r2SCAN+rVV10 with PBEsol's Born charges and ε∞ predicts that perovskite SrTiO3 with 4 Sn for Ti in 8 formula units (one quasi-random cell, stress-free, space group Cc, pseudocubic axes a ≤ b ≤ c, single domain at 0 K and fixed strain) (remark: this method missed its lab check; seems to include a switch that may be irreversible; the cell is polar, so this may be a frozen ferroelectric's response; omits the quantum motion that keeps real SrTiO3 non-polar) has an effective dielectric constant along the a axis over a ±1 MV/cm field range of 80.1, a change in a-axis polarization from 0 to 1 MV/cm for the field polarity with the smaller response of 5.03 μC/cm², a stored energy density ∫E dP from 0 to 1 MV/cm along a, in the stiffer sense of 2.09 J/cm³, a polarization change ΔP along a under 1 MV/cm applied in the dielectrically softer sense of 8.97 μC/cm² and a dielectric energy density under 1 MV/cm applied in the more polarizable sense along a of 2.39 J/cm³.